formula	space group	theory	hyperbolic bandwidth [eV]	average interband dielectric loss factor ε″ over the 800–2500 nm band
Sc4RhPt2Zn	R-3m, #166	r²SCAN	0.00	35
Ni4GaSi	Pmc21	r²SCAN	0.00	52
Mg12InGa6	R-3	r²SCAN	0.00	92
HfTa2N	P4/nmm	r²SCAN	0.00	43
Ca3Ni6RuB2	R-3m	r²SCAN	0.00	44
MoNi2Pd	Pmmm, #47	r²SCAN	0.00	50
Ca2CuZn	P4/mmm, #123	r²SCAN	0.00	7.6
Y5PdS4	C2/m, #12	r²SCAN	0.00	30
Nb4InC2Bi	P-6m2	r²SCAN	0.00	40
La6AuSe5	C2/m, #12	r²SCAN+rVV10	0.00	31
Rb3Y2HfS6	C2/m, #12	r²SCAN+rVV10	0.37	0.23
Mg3PdIn	C2/m, #12	r²SCAN	0.00	44
CaBi4	C2/c, #15	r²SCAN+rVV10	0.00	46
SrNiPdZn	R3m, #160	r²SCAN	0.00	17
Mg6Pt5Au	Cmmm, #65	r²SCAN	0.00	22
Sr2RhPd3As4	P-4m2, #115	r²SCAN	0.00	31
RhGe2	I4/mcm, #140	r²SCAN	0.00	25
IrAgZn2	P4/mmm, #123	r²SCAN	0.00	14
Ba3Al2Si2	Immm, #71	r²SCAN	0.30	9.5
Ca2Ni4InSi3	P-4m2	r²SCAN	0.00	36
YPt3Si	I4mm, #107	r²SCAN	0.00	34
Tm	R-3m	r²SCAN	0.08	29
SrTa3Se6	P6_3/mcm, #193	r²SCAN+rVV10	0.11	0.01
Cu5Zn4Al	P4/mmm, #123	r²SCAN	0.00	17